Compound & Symmetry & System & Theory & Remark & Result \\
\hline
Y4PtIn3 & P4/mmm & (110) surface, 5.0 Å film & PET-OMAD-S (machine-learned potential) & - & surface energy 0.86 J/m² \\
Co$_{4}$Ni & Immm & (010) surface, thickness t = 5.2 Å & HSE12s & doubtful: the cells may be in different spin or electronic states, so their differences needn't come from the stated change & magnetization M 1.98 μB/atom \\
Nb$_{2}$Te$_{3}$ & P2$_{1}$/m & (010) surface, thickness t = 8.9 Å & HSE & - & calculated band gap 0.00 eV \\
LaRu2SiAs & I4mm & (100) surface, 10.5 Å film & SG4 & - & work function 3.96 eV \\
Rh2O3(II)-type ferric oxide & - & Cl$_\text{O}$ center (site 1 of 2), 1 of 24 replaced & GGA-PBEsol & doubtful: the moment doesn't fit the electron count, so bands are partly filled on this k-mesh & density of states within about 0.4 eV of the Fermi energy 0.831 states/eV per atom; spin polarization P close to the Fermi level -53.29 %; total spin magnetic moment of the cell 20.47 μB; maximum spin magnetic moment on a single atom 3.237 μB \\
Y$_{5}$SiSe$_{5}$ & C2/m & (100) surface, thickness t = 6.1 Å & HSE & - & calculated band gap 0.00 eV \\
Rb$_{2}$CuAuI$_{6}$ & I4/mmm & - & HSE & - & formation energy from the elements -0.84 eV per atom \\
HfZr2TiTe8 & P2/m & sheet, 2 layers & HSE06+D3(BJ) & - & work function 4.89 eV \\
AuSnSb & P2$_{1}$3 & (001) surface, thickness t = 13.3 Å & r²SCAN & - & average nearest-neighbour interatomic distance 2.690 angstrom; film thickness (nucleus to nucleus) 11.07 angstrom; closest atom–atom distance 2.625 angstrom \\
cesium strontium bromide & R$\bar{3}$ & (10$\bar{1}$1) surface, thickness t = 13.4 Å & GGA-PBEsol & - & E$_{vac}$ − E$_{VBM}$ 6.00 eV \\
Hf2As & P4/nmm & - & TPSS & - & real refractive index (589 nm) 3.374; real refractive index (193 nm) 1.863; optical constant k at λ = 193 nm 2.461 \\
Ti$_{2}$CrRh & P4/mmm & (110) surface, thickness t = 4.2 Å & HSE & - & calculated band gap 0.00 eV \\
Pd5Ag4 & I4/mmm & - & r²SCAN+rVV10 & - & density of states within about 0.4 eV of the Fermi energy 0.598 states/eV per atom \\
Zn$_{3}$Se$_{2}$Te & P3m1 & P$_\text{Se}$ center (site 1 of 2), 1 of 8 replaced & HSE & doubtful: it includes the strain energy of another functional's geometry & ΔE$_{sub}$ 2.13 eV \\
V$_{8}$Cr & I4/mmm & - & DFT-LDA & - & density of states within about 0.2 eV of the Fermi energy 1.605 states/eV per atom \\
Nb$_{4}$MnRuIr$_{6}$ & C2/m & - & HSE & - & magnetization M 0.22 μB/atom \\
CaY5Ru4 & P4/mmm & (101) surface, 10.0 Å film & r²SCAN & - & average nearest-neighbour interatomic distance 2.802 angstrom; film thickness (nucleus to nucleus) 9.104 angstrom; closest atom–atom distance 2.422 angstrom \\
SbSeO & C2 & sheet, 4 layers & GGA-PBEsol & - & harmonic mean of the directional hole effective masses 2.035 m_0 \\
CeCoSb2 & P4/nmm & (101) surface, 11.8 Å film & GGA-PBEsol & - & surface energy 0.95 J/m² \\
Ru$_{3}$OsP$_{2}$O$_{10}$ & C2/m & - & GGA-PBEsol & - & density of states within about 0.4 eV of the Fermi energy 0.197 states/eV per atom; enthalpy of mixing ΔH$_{mix}$ from the I41/amd end members Os$_{2}$PO$_{5}$ and Ru$_{2}$PO$_{5}$ -4.347 meV per atom \\
YLuNBi & P4/nmm & - & GGA-PBEsol & - & density of states within about 0.4 eV of the Fermi energy 0.132 states/eV per atom; enthalpy of mixing ΔH$_{mix}$ from the P4/nmm end members Y$_{2}$NBi and Lu$_{2}$NBi 31.60 meV per atom \\
Ca$_{2}$Cu$_{4}$SiGe & P$\bar{3}$m1 & (10$\bar{1}$0) surface, thickness t = 7.1 Å & HSE & doubtful: it includes the strain energy of another functional's geometry & surface energy 1.18 J/m² \\
barium thiosilicate & Ama2 & - & GGA-PBEsol & - & formation energy from the elements -1.63 eV per atom \\
V$_{4}$Au$_{2}$CN & P$\bar{3}$m1 & B$_\text{C}$ center, 1 of 4 replaced & PBEsol+DMFT & - & largest long-lived d-shell local moment in the paramagnetic state 0.214 μB; maximum short-time (τ = 0) d-shell moment 1.858 μB \\